At the r²SCAN level, Y3NbO7 (P-1) shows an elastic stiffness constant C45 of 11.6 GPa, an elastic stiffness constant C46 of -0.1 GPa and an elastic stiffness constant C56 of 4.2 GPa.

According to r²SCAN, Sc₆Ge₂SbSe₃ (C2/m, No. 12) has an elastic stiffness constant C11 of 163 GPa, an elastic stiffness constant C12 of 34.8 GPa, an elastic stiffness constant C13 of 34.8 GPa, an elastic stiffness constant C22 of 142 GPa, an elastic stiffness constant C23 of 59.1 GPa and an elastic stiffness constant C33 of 141 GPa.

At the r²SCAN level, Ni8GaGe2 (Immm) shows an elastic stiffness constant C11 of 281 GPa, an elastic stiffness constant C12 of 171 GPa, an elastic stiffness constant C13 of 154 GPa, an elastic stiffness constant C22 of 232 GPa, an elastic stiffness constant C23 of 155 GPa and an elastic stiffness constant C33 of 241 GPa.

According to r²SCAN, V₂Mo₂Al (C2/m, No. 12) has an elastic stiffness constant C44 of 74.5 GPa, an elastic stiffness constant C55 of 86.3 GPa, an elastic stiffness constant C66 of 65.2 GPa, an elastic stiffness constant C15 of 7.2 GPa, an elastic stiffness constant C25 of -2.3 GPa and an elastic stiffness constant C35 of -18.5 GPa.

According to r²SCAN, Y₃In₄ (R-3, No. 148) has an elastic stiffness constant C15 of 4.4 GPa.

At the r²SCAN level, Ta₂Fe₃Ge (P6₃/mmc, No. 194) shows an elastic stiffness constant C11 of 379 GPa, an elastic stiffness constant C12 of 133 GPa, an elastic stiffness constant C13 of 99.1 GPa, an elastic stiffness constant C33 of 317 GPa and an elastic stiffness constant C44 of 82.4 GPa.

According to r2SCAN+rVV10, Lu(OH)₂Cl (Pnma, No. 62) has an elastic stiffness constant C44 of 56.7 GPa, an elastic stiffness constant C55 of 24.9 GPa and an elastic stiffness constant C66 of 33.0 GPa.

According to r2SCAN+U, CuV3(PO4)4 (Pm) has an elastic stiffness constant C46 of 14.0 GPa.

According to r²SCAN, Cu₂MgSiSe₂S₂ (C2, No. 5) has an elastic stiffness constant C44 of 39.4 GPa, an elastic stiffness constant C55 of 26.0 GPa, an elastic stiffness constant C66 of 40.1 GPa, an elastic stiffness constant C15 of -12.8 GPa, an elastic stiffness constant C25 of -1.5 GPa and an elastic stiffness constant C35 of 7.4 GPa.

At the r2SCAN+rVV10 level, CrSBr (Pmmn) shows an elastic stiffness constant C11 of 123 GPa, an elastic stiffness constant C12 of 20.2 GPa, an elastic stiffness constant C13 of 13.9 GPa, an elastic stiffness constant C22 of 151 GPa, an elastic stiffness constant C23 of 14.3 GPa and an elastic stiffness constant C33 of 23.9 GPa.

At the r2SCAN+rVV10 level, CaCo (R-3m) shows an elastic stiffness constant C11 of 90.9 GPa, an elastic stiffness constant C12 of 39.4 GPa, an elastic stiffness constant C13 of 7.2 GPa, an elastic stiffness constant C33 of 57.1 GPa, an elastic stiffness constant C44 of 7.4 GPa and an elastic stiffness constant C14 of 2.9 GPa.

According to r2SCAN+rVV10, C₁₀H₁₅N₅O₂ (P-1, No. 2) has an elastic stiffness constant C44 of 5.2 GPa, an elastic stiffness constant C55 of 9.5 GPa, an elastic stiffness constant C66 of 5.1 GPa, an elastic stiffness constant C14 of 0.9 GPa, an elastic stiffness constant C15 of 2.4 GPa and an elastic stiffness constant C16 of 2.0 GPa.